Simulation summary

trigonal VInF₆ in #163 by HSE -> calculated bandgap 3.69 eV
monoclinic Zn₁₁AuLa in #12 by r²SCAN -> Drude plasma energy ħΩ_p 5.21 eV, Fermi velocity v_F (rms) 8.33 ×10⁵ m/s, figure of merit ρ_0λ 16.0 ×10⁻¹⁶ Ω m², lowest free-carrier plasma energy 4.32 eV, maximum plasma energy ħω_p 6.22 eV, ρλ along the most favorable axis 12.1 ×10⁻¹⁶ Ω m²